{"compound": "bare alpha-Al2O3 (0001)", "system": "C atom (bonded to 3 H and Al, and to Al of the surface; one of 2 alike) of intact adsorbed AlMe2(OiPr), coverage 0.73 per nm²", "method": "PBEsol ΔSCF on r2SCAN+rVV10 geometries", "remark": "its lab check passed, but had no case like this; at best metastable, as a reacted form is lower", "core-level C 1s binding energy (from the vacuum level of the adsorbate-free surface, calibrated to one measured line) [eV]": 289.59}
{"compound": "Ta on Mo's site in free-standing monolayer 2H-MoSe2", "method": "HSE06", "remark": "such values missed their lab check", "transition level above valence band (0/-1) [eV]": 0.57, "transition level below conduction band (0/-1) [eV]": 1.41, "transition level relative to the vacuum level (0/-1) [eV]": -5.16}